crystal; space group; theory; calculated absorption onset relative to the band gap [eV]; photon energy at which the direct absorption coefficient reaches 10 μm⁻¹ [eV]; α_direct at λ = 589 nm [per μm]; theoretical maximum power conversion efficiency of a 0.5 μm thick solar cell from direct absorption [%]
Cs2LiVS4; Fddd; r²SCAN+rVV10 shifted to the HSE06 gap; 0.09; 2.92; 0.00; 9.5